Q: What does MEAM (force field) give for PdCu4 (I4/m)?
A: The lowest optical-branch frequency at the BZ center (negative for an imaginary mode) is 153.9 1/cm.

Q: What does PBEsol give for lithium silver niobium selenide (LiAg2NbSe4) (P-42m, #111)?
A: The bulk elastic modulus is 18 GPa.

Task: estimate the HSE06 result for Mg2ZrN2 (P-3m1) (-3% uniaxial strain along [0001]) (remark: without LO-TO splitting).
Answer: maximum zone-center phonon frequency (no LO-TO splitting) 526 1/cm

Task: estimate the r2SCAN result for IrRe3 (Pm-3m).
Answer: volume 15 A^3/atom

Q: What does LDA give for potassium aluminum sulfide (KAlS2) (R-3m, #166)?
A: The lowest optical-branch frequency at the BZ center (negative for an imaginary mode) is 124.2 1/cm.

Task: estimate the HSE12s result for scandium carbide (Sc2C) (I41/amd, #141) (remark: doubtful).
Answer: theoretical E_gap 0.3 eV

Q: What does r2SCAN give for BaSr3Cl4Br4 (I4mm, #107)?
A: The orientationally averaged electronic relative permittivity ε_r,∞ is 2.945, the mean long-wavelength refractive index is 1.716 and the Δn (n_e − n_o) is -0.008.

Q: What does r2SCAN give for gallium bismuth sulfide (GaBiS4) (Cmmm, #65)?
A: The volume is 23 A^3/atom.

Task: estimate the HSE12s result for titanium ruthenium aluminum carbide (Ti4RuAlC2) (P-6m2, #187) (lattice parameters set to Zr4RuAlC2 values).
Answer: theoretical E_gap 0.0 eV

Q: What does PET-MAD-S 1.6 (machine-learned potential) give for the Y-Sc-Ru-Ag compound YScRuAg (P4mm, #99)?
A: The bulk elastic modulus is 84 GPa.

Q: What does r2SCAN give for cadmium zinc oxide (CdZn3O4) (R3m, #160) (at a pressure of 3 GPa)?
A: The volume is 13 A^3/atom.

Q: What does optB88-vdW give for hafnium sulfide (HfS3) (P21/m, #11) (-4.5% [010] uniaxial strain, lateral dimensions fixed)?
A: The strain energy E_s is 23.20 meV atom⁻¹ and the axial stress under uniaxial loading (tensile positive) is -8.384 GPa.